Formula & Symmetry & Case & Theory & Remark & Result \\
\hline
adsorbate-free Ru (0001) facet & - & surface Ru atom (bonded to 9 Ru, and to O of the adsorbate; level with the adsorbate-free surface's top heavy atom) beside intact adsorbed BuPO3H2, θ = 0.63 nm⁻² & r2SCAN on r2SCAN+rVV10 geometries & - & Bader charge on Ru in the ground state 0.16 e; QTAIM charge of Ru in the presence of the core hole, including the hole's charge -0.13 e \\
zinc-blende GaP & - & complex of N at the P position and Te at the P position, charge +1, atom: N with 4 Ga at 2.01 to 2.07 Å, part of the defect & DFT-r2SCAN & - & ground-state Bader charge of N -1.35 e \\
4H-SiC (11$\bar{2}$0), clean & - & surface C atom (bonded to C and 3 Si; 0.1 Å above the adsorbate-free surface's top heavy atom) beside adsorbed atomic O, θ = 0.93 nm⁻² & HSE06 ΔSCF on r2SCAN+rVV10 geometries & a bond of the surface opens & C 1s core ionization energy (relative to the vacuum level of the surface with no adsorbate, calibrated using one experimental peak) 289.64 eV; C 1s chemical shift referenced to the substrate's own C 1s line 1.74 eV \\
ordered Hf$_{0.5}$Zr$_{0.5}$O$_2$ & Pc & complex of Ti at the Hf position and Y at the Zr position, polar orthorhombic phase, Hf and Zr in alternate (001) planes, charge 0, spin 1/2, about C1 symmetry, nucleus: Ti with 7 O at 1.93 to 2.29 Å, part of the defect, 2.03 Å from the atom with the most spin & DD-PBE0 on HSE06 geometries & transition-metal guests' couplings missed their lab check; a lower, rearranged state exists; much of the isotropic part may be the PAW potential's error; the orbital term is left out, and may be large & isotropic hyperfine parameter a for ⁴⁷Ti 3.78 MHz \\
vapor-phase conversion of AlH$_2$F and SiH$_4$ into AlH$_3$ and SiH$_3$F by exchange of ligands & - & - & CCSD(T)//ωB97X-D3(BJ) & not checked against measurements; the saddle lies below the separated products & activation enthalpy at 298 K relative to the separated reactants on the singlet surface 55.7 kJ/mol \\
ZnInGaO4 & R3m & Ba on In's site, ordered model, charge -1, no free-carrier scattering, 1e20 defects/cm³ & HSE06 (partly with r2SCAN force constants) + T-matrix and Boltzmann transport & the same calculation in r2SCAN missed its lab check on dopants that give free carriers; the defect's scattering is probably a little low; the real, disordered material conducts heat much less well & mean phonon relaxation rate due to defect scattering at 0.5 THz 0.015 ns⁻¹; mean phonon relaxation rate due to defect scattering at 1 THz 0.43 ns⁻¹; mean phonon relaxation rate due to defect scattering at 1.5 THz 4.8 ns⁻¹; mean phonon relaxation rate due to defect scattering at 2 THz 5.7 ns⁻¹; mean phonon relaxation rate due to defect scattering at 3 THz 41 ns⁻¹; mean phonon relaxation rate due to defect scattering at 4 THz 56 ns⁻¹ \\
tungstenite (WS$_2$) & P6$_3$/mmc & complex of a vacant W site and the H interstitial, 2H phase, experimental lattice parameters, -1 charge state, Cs symmetry & RPBE & the ground state's spin is unsure & hydrogen–sulfur bond distance in the defect center 1.361 angstrom \\
alpha-Al$_2$O$_3$ & - & C at the O position, charge +4, atom: C with 2 O at 1.32 to 1.34 Å and 1 Al at 2.16 Å, part of the defect & DFT-r2SCAN & metastable, as the same atoms form a lower defect & ground-state Bader charge of C 0.92 e \\
interstitially incorporated N$_2$ molecule in amorphous indium-zinc oxide (In:Zn molar ratio of 1:3) & - & - & HISS & a learned potential made the glass; not checked against measurements; a lower hop is often missed; one hop doesn't show how mobile it is; the sites that gave a value needn't be typical & site-to-site standard deviation of the lowest activation energy for a single N$_2$ hop (sites beside voids, charge 0) 0.38 eV \\
Al(N(CH3)2)Cl adsorbed on Al-terminated D023-ZrAl3(110) & - & - & r2SCAN+rVV10//rev-vdW-DF2 & the same calculation in rev-vdW-DF2 missed its lab check & ΔE$_f$ (vs. Al(s), CH$_4$(g), NH$_3$(g), HCl(g), H$_2$(g)) -1.26 eV \\
gallium- and lutetium-codoped wurtzite AlN, with 8.33% and 8.33% of cation sites occupied, respectively & - & σ = 0, Al$_{40}$Ga$_4$Lu$_4$N$_{48}$ SQS (one configuration), homogeneous P reversal, wurtzite → h-BN-like → inverted wurtzite & DFT-PBEsol & the same calculation in r2SCAN+rVV10 missed its lab check; real films switch at far lower fields & ideal coercive field from the steepest point of the switching energy profile, forward 26.3 MV/cm; backward intrinsic coercive field (maximum-slope estimate from the switching path) 26.5 MV/cm \\
gas-phase dissociation NbCl4(OiPr)⁺ → NbCl4 + OiPr⁺ (rearranged) & - & - & ωB97M-V//ωB97X-D3(BJ) & not checked against measurements; the ion is at best metastable & dissociation energy D_0 -0.70 eV \\
Cl-covered W(110) (0.9 Cl atoms per nm² on the terrace) & - & etch step *WO + *Cl → WOCl(g) (the W is an adatom, and takes Cl from the terrace), A = 1.13 nm² per surface cell & RPBE//r2SCAN+rVV10 & not checked against measurements; the open-shell product is less sure & energy of the desorbed gaseous product relative to its adsorbed state 5.30 eV \\
solid Cr(C5H5)(allyl)(CO)2 & - & disordered molecular crystal modeled as ordered, space group P21/c, 8 formula units in the primitive cell & r2SCAN+rVV10//rev-vdW-DF2 & the same calculation in rev-vdW-DF2 missed its lab check on differences between like compounds; melting and decomposition are ignored & log₁₀[p$_{vap}$(25 °C)/Pa] -0.9; log₁₀[p$_{vap}$(75 °C)/Pa] 1.4; log₁₀[p$_{vap}$(125 °C)/Pa] 3.1; temperature at which the vapour pressure of the solid reaches 1 Torr 368 K \\
hafnium carbide (HfC) & Fm$\bar{3}$m & tensile axis ∥ [100], all other σ$_{ij}$ = 0 & DFT-r2SCAN & - & tensile modulus at low strain 496 GPa \\
In-Ga-Zn oxide (amorphous, 3:1:1 metal atomic ratio) & - & O atom (bonded to 2 In and 2 Zn; 2.52 Å from the defect) at an O vacancy with one H 2.2 Å away (charge -1; as H on metal; the missing O was bonded to 2 In and 1 Zn; the metals nearest to the vacant site are In at 1.6 Å, Zn at 1.7 Å, In at 2.4 Å, Ga at 3.3 Å and In at 3.5 Å) & DFT-r2SCAN & not checked against measurements; a learned potential made the glass; it may ionize in a larger cell; metals trap two of the electrons, and in HSE06 such forms are almost never as stable as charge +1; without the cell's charged background, about 0.2 eV higher per unit of positive charge; with the core hole its sign may differ & initial-state oxygen 1s core-electron binding energy minus its mean value in the film without defects -0.35 eV; initial-state O 1s core-level binding energy shift relative to the same atom in the defect-free structure -0.24 eV \\
wurtzite AlN & - & complex of Mg at the Al position and Zr at the Al position, charge +1, spin 1/2, about Cs symmetry, nucleus: N with 4 Al at 1.89 Å, 2.9 Å from the atom with the most spin & r2SCAN on HSE06 geometries & - & ¹⁴N nuclear quadrupole coupling constant 0.40 MHz; site spin magnetisation (Voronoi-cell integration) 0.063 electrons \\
the first transition state in the aqueous cleavage of the Ge-Ge bond of Ge(OH)2F-GeH3 (a cluster model of germanium) by water & - & 3 further explicit waters, in pure water, associative path; at this point: Ge-O forms and 2 H transfers & ωB97M-V/SMD//B3LYP-D4 & - & WBI of the Ge–Ge bond to the leaving group 0.90; charge of the central Ge in Knizia's intrinsic atomic orbital scheme 1.37 e; charge of the departing Ge atom in the intrinsic atomic orbital basis 0.25 e; WBI of the forming Ge–O bond 0.49 \\
CH3CN adsorbed on Al/Co-terminated CoAl(110) precovered with 14.3 Al per nm² & - & 0.91 nm² cell & rev-vdW-DF2 & - & Δφ on adsorption -0.30 eV; highest adsorbate normal-mode frequency (harmonic approximation) 3000 cm-1 \\
oxidation of the Si–Ge bond in the SiGe cluster model SiH$_3$-GeH$_3$ by H$_2$SO$_5$ in aqueous solution & - & microsolvated by 3 additional waters, 1 M etchant with its components preassociated, oxidation in a single step & LC-ωPBE-D3(BJ)/SMD//B3LYP-D4 & this method missed its lab check; ωB97M-V's barriers for Ge and SiGe are far above those from measured etch rates & largest free energy barrier at 25 °C measured from the reactants or any preceding minimum 147.8 kJ/mol; log10 of the per-bond transition state theory rate in s⁻¹ at 25 °C with 1 M preformed etchant complex -13.1 \\
bare Ge(100) p(2×2) surface with tilted dimers & - & surface Ge atom (bonded to 3 Ge, and to Cl of the adsorbate; 0.5 Å below the adsorbate-free surface's top heavy atom) beside reacted PCl3 (split into Cl2P (on Ge) and Cl (on Ge)), θ = 0.78 nm⁻² & PBEsol ΔSCF on r2SCAN+rVV10 geometries & its lab check passed, but had no case like this; a 3p hole stands in for the 3d one; other products may be lower & Ge 3d5/2 core ionization energy (relative to the vacuum level of the surface with no adsorbate, calibrated using one experimental peak) 34.25 eV; Ge 3d5/2 chemical shift referenced to the substrate's own Ge 3d5/2 line 0.43 eV \\
In-Ga-Zn oxide (amorphous, 5:1:6 metal atomic ratio) & - & O atom (bonded to 3 In and 1 Zn at 2.00 to 2.28 Å), pristine, quenched model 5 & HSE06 on r2SCAN geometries & such values missed their lab check; a learned potential made the glass; the sign means little, as η is near 1 & C_Q(¹⁷O) 1.86 MHz \\
α-quartz GeO2 & P3121 & Al on Ge's site next to a vacancy of O, charge 0, spin 1/2, about C1 symmetry, nucleus: Ge with 4 O at 1.73 to 1.75 Å, 3.17 Å from the atom with the most spin & DFT-HSE06 & the isotropic part lacks core polarization & a$_{iso}$(⁷³Ge) -23.6 MHz; b(⁷³Ge) (hyperfine tensor with A∥ = a + 2b) -1.10 MHz \\
a rearranged form of fluorinated monoclinic HfO2(-111), with F, after adsorbing 3.1 HF per nm² & - & 1.31 nm² cell & r2SCAN+rVV10 & a rebuilt layer, which a real surface needn't reach; from a provisional projection & mean ICOHP before surface modification of the Hf–F and Hf–O backbonds that stay unbroken (surface Hf that binds 1 of the added F atoms) -4.10 eV; post-modification mean ICOHP of intact back-bonds to F and O at surface Hf sites with 1 added F -4.08 eV \\